DFT results

B2 Cs2 Li1 Nd1 O6 [Pbcm, No. 57] / r2SCAN / static dielectric constant ε0: 9.9